{"compound": "SiMe2(NMe2)2 adsorbed on bare β-Ga2O3(010)", "system": "molecularly adsorbed at 0.73 per nm²", "method": "r2SCAN+rVV10", "remark": "the surface is metastable, as it has a lower form; at best metastable, as a reacted form is lower in r2SCAN+rVV10", "shortest interfacial N-Ga bond, adsorbate N to substrate Ga [Å]": 2.09, "largest Δr(Si–N) upon adsorption [Å]": 0.111, "largest Δr(C–N) upon adsorption [Å]": 0.057, "largest Δr(Si–C) upon adsorption [Å]": -0.024}